First-principles data

With DFT-r2SCAN, we obtain for the (11-20) facet of La2Au6Al in #164 (6.3 Å thick) a calculated VBM–CBM gap of 0.00 eV.